DFT results

According to HSE06+D3(BJ), C$_3$H$_6$N$_8$ [P$\bar{1}$] (3 GPa) (remark: doubtful) has a hole effective mass m$_h$* harmonically averaged over directions of 2.764 m_0.

At the r²SCAN level, Br2 Cl1 H1 Na4 [P2/m] shows a hole effective mass m$_h$* harmonically averaged over directions of 2.307 m_0.

At the MS0 level, cubic Pb2ScNbO6 [Fm-3m] shows a hole effective mass m$_h$* harmonically averaged over directions of 0.470 m_0.

At the r²SCAN level, Ge2 I6 Sr1 [C2/m] ((001) biaxial strain, ε = +1%) (remark: doubtful) shows a hole effective mass m$_h$* harmonically averaged over directions of 0.876 m_0.

At the r²SCAN level, In3VO7 [R3m] shows a hole effective mass m$_h$* harmonically averaged over directions of 2.452 m_0.

According to GGA-PBEsol, Al1 Mg2 Na1 S3 Se1 [Cm] ((010) biaxial strain, ε = +1%) (remark: doubtful) has a hole effective mass m$_h$* harmonically averaged over directions of 1.612 m_0.

At the mBEEF level, LaMnSbO6 [P312] shows a hole effective mass m$_h$* harmonically averaged over directions of 2.954 m_0 and a largest local spin magnetic moment μ$_{spin}$ of 2.804 μ_B.

According to r²SCAN, Ag1 In1 P2 S5 Se1 [P1] has a hole effective mass m$_h$* harmonically averaged over directions of 1.037 m_0.

According to vdW-DF2, murdochite-type Mg$_6$MnO$_8$ (remark: doubtful) has a hole effective mass m$_h$* harmonically averaged over directions of 6.205 m_0.

According to LDA, C22H12S4 [P-1] (at 4 GPa) (remark: doubtful) has a hole effective mass m$_h$* harmonically averaged over directions of 3.156 m_0.

According to rev-vdW-DF2, SiCl3 [R-3] (-2.4% biaxial strain in the (0001) plane, other dimensions held) (remark: doubtful) has a hole effective mass m$_h$* harmonically averaged over directions of 2.271 m_0.

At the LDA level, Al6 S1 Se5 [P3m1] ((0001) biaxial strain, ε = +1.5%) shows a hole effective mass m$_h$* harmonically averaged over directions of 0.541 m_0.